According to HSE06, PbCs2Se2O8 [No. 166] has a computed direct band gap of 5.605 eV.